Computed values

WMoO6 (Pm), sheet, 2 layers by LAK (remark: doubtful) => valence band maximum below the vacuum level 8.0 eV
Bi2Sb2Se3Te3 (Cm), sheet, 1 layer by r²SCAN+rVV10 (remark: doubtful) => valence band maximum below the vacuum level 5.8 eV
GeSi₂ (11-20) surface (P3m1, #156), 5.8 Å film, hydrogen-capped by PBEsol => valence band maximum below the vacuum level 4.7 eV
Bi₂Se₃, ultrathin sheet by HSE06 => valence band maximum below the vacuum level 6.4 eV
WCrO₆ (P4/n, #85), ultrathin sheet, 1 layer by rev-vdW-DF2 => valence band maximum below the vacuum level 8.7 eV
ScIn₂AlN₄, (010)-oriented film, about 8 Å thick (on the ordered crystal's own axes), with As for the outermost N by PBE => valence band maximum below the vacuum level 5.5 eV
chalcopyrite MgSnAs₂ (110) surface, 6.5 Å film by PBE+D3 => valence band maximum below the vacuum level 5.1 eV
HfNF (110) surface (F-43m, #216), 9.1 Å film by AM05 => valence band maximum below the vacuum level 4.8 eV
Ge₂Si (001) surface (C2/c, #15), 12.9 Å film, hydrogen-capped by r2SCAN => valence band maximum below the vacuum level 4.6 eV
orthorhombic CaCl₂ (010) surface (Pnnm, #58), 19.2 Å film by PBEsol => valence band maximum below the vacuum level 7.8 eV
WMoS4 (Cm), sheet, 2 layers by HSE06@PBE (remark: doubtful) => valence band maximum below the vacuum level 5.6 eV
Pt₂SeSTe₂, ultrathin sheet by PBE (remark: doubtful) => valence band maximum below the vacuum level 5.9 eV
GaN, (10-10)-oriented film, about 8 Å thick by PBE => valence band maximum below the vacuum level 5.7 eV
SnHgSe₂ (Cm, #8), ultrathin sheet, 2 layers by HSE06@PBE => valence band maximum below the vacuum level 5.8 eV
SnHfO₃ (R-3, #148), ultrathin sheet, 2 layers by rev-vdW-DF2 => valence band maximum below the vacuum level 5.2 eV
LiMgN, (101)-oriented film, about 12 Å thick, with Cu for the outermost Li by PBE => valence band maximum below the vacuum level 3.5 eV